{"formula": "RuSi", "sg": "Pm-3m, No. 221", "case": "Ru-site W (W_Ru), chemical potentials bounded by the elemental phases or spontaneous vacancy formation, competing compounds not considered", "xc": "RPBE on r²SCAN geometries", "remark": "not checked against measurements; may not be converged with the cell's size", "dissolution energy of W from bulk W (Ru-rich) [eV]": 0.68, "dissolution energy of W from bulk W (Si-rich) [eV]": 0.21}
{"formula": "O on NbSi2(10-12), Si-terminated and precovered with 13.7 Si adatoms/nm²", "case": "in-plane cell area 1.53 nm²", "xc": "r²SCAN+rVV10//rev-vdW-DF2", "remark": "the same calculation in rev-vdW-DF2 missed its lab check on clean surfaces; the surface itself rearranges; the layer has a lower arrangement that the search missed", "coverage-induced change in adsorption energy from the clean surface (positive if weaker) [eV]": 0.04}